DFT results

Hf6FeCo2N6 (Fmmm) / r2SCAN meta-GGA / mean nearest-neighbour (NN) distance of iron for a coordination number of 2: 1.984 Å